{"compound": "Sc3HfFePd3Sb4", "space_group": "R3m", "method": "r²SCAN+rVV10", "cell volume per atom [Å³/atom]": 21}
{"compound": "Ni2TaSi", "space_group": "P21", "method": "r2SCAN", "cell volume per atom [Å³/atom]": 12}
{"compound": "Pt3Si", "space_group": "I4/mcm", "system": "(101) surface", "method": "r2SCAN", "E_vac − EF [eV]": 5.4}
{"compound": "LaRuSiO5", "space_group": "R-3m", "method": "r2SCAN", "remark": "the magnetic order is undecided", "net magnetic moment μ [μB/atom]": 0.1}